Calculated properties

* OsC3O3I3 (P-1), species: CO, start: crystal: r²SCAN+D3 mass of CO liberated in step 1 per unit mass of starting material 12.8 %